First-principles data

Within DFT (PBEsol), the neutral point defect V_Pt in L12 Pt3Y (32-atom host supercell) is found to have a N(E) within ~0.4 eV of E_F of 0.568 states/eV per atom.

Within r²SCAN+D3(BJ), the neutral point defect V_C (next to 1 B) in Nb6BC3 (No. 5) (30-atom host supercell) is found to have a N(E) within ~0.4 eV of E_F of 0.374 states/eV per atom.

Within DFT-LDA, FeLiP (No. 129) is found to have a N(E) within ~0.4 eV of E_F of 0.548 states/eV per atom.

Within DFT (PBEsol), the point defect P_Se in a sheet of NbSSe (substituted fraction x = 1/12) (remark: doubtful: the average over energy may be far from the value at the Fermi level itself, and can even change the other way) is found to have a N(E) within ~0.4 eV of E_F of 0.666 states/eV per atom.

NbMo3Se8 (Imm2) was studied in r²SCAN+rVV10 (remark: doubtful: the average over energy may be far from the value at the Fermi level itself, and can even change the other way), where its N(E) within ~0.4 eV of E_F equals 0.265 states/eV per atom.

Si substituting for Ge in BeGeAs2 (R3m) (1 in 7) was studied in r2SCAN meta-GGA, where its N(E) within ~0.4 eV of E_F equals 0.045 states/eV per atom.

Within r2SCAN meta-GGA, Al7Ni (No. 2) is found to have a N(E) within ~0.4 eV of E_F of 0.403 states/eV per atom.

Within GFN1-xTB (tight binding), the point defect B_C (next to 3 Ge and 1 Si) in GeSi3C (No. 1) (substituted fraction x = 1/6) is found to have a N(E) within ~0.4 eV of E_F of 0.117 states/eV per atom.

The neutral point defect V_S (site 3 of 3) in Ti3LiS6 (No. 164) (40-atom host supercell) was studied in GFN1-xTB (tight binding) (remark: doubtful: it relaxed to a cell whose proportions differ from the given one's by over 8%), where its N(E) within ~0.4 eV of E_F equals 0.961 states/eV per atom.

Ge2SiC (No. 115) was studied in r2SCAN meta-GGA, where its N(E) within ~0.4 eV of E_F equals 0.058 states/eV per atom.

Within DFT-LDA, In substituting for Si in β-tin Si (I41/amd) (3.12% In) (remark: doubtful) is found to have a N(E) within ~0.4 eV of E_F of 0.366 states/eV per atom.

Ge substituting for P in MgHfP2 (R-3m) (1 in 14) was studied in DFT (PBE), where its N(E) within ~0.4 eV of E_F equals 0.228 states/eV per atom.